According to r2SCAN, a neutral V_Si center (site 1 of 5) in Ge6Si5C in Pm, #6 (72-atom supercell) (remark: doubtful: a label or description may not fit the structure that was computed) has a near-Fermi-level density of states (DOS, window half-width ≈ 0.4 eV) of 0.113 states/eV per atom.
According to PBEsol, a neutral Au_Al center in Hf3Au2CuAl3 in P31m, #157 (27-atom supercell) has a near-Fermi-level density of states (DOS, window half-width ≈ 0.4 eV) of 0.417 states/eV per atom.
At the SOGGA11 level, a K_La center in CaLaSe2 in P4/mmm, #123 (doped with 6.25% potassium) shows a near-Fermi-level density of states (DOS, window half-width ≈ 0.4 eV) of 0.346 states/eV per atom.
At the r²SCAN+D3(BJ) level, a neutral V_S center (site 6 of 7) in Nb2Mo2S7Se in P3m1, #156 (36-atom supercell) shows a near-Fermi-level density of states (DOS, window half-width ≈ 0.4 eV) of 0.426 states/eV per atom.